Calculations on C10Cl8 (P21/c) with r²SCAN+D3(BJ) yield a calculated smallest direct gap of 2.319 eV.